Calculated properties

Calculations on rock salt BaTe [Fm-3m, no. 225] with r²SCAN+rVV10 yield a total magnetic moment per atom of 0.00 μB per atom. With r²SCAN, we obtain for monoclinic Mn3Ti [Cm, no. 8] an E_f of -0.08 eV per atom.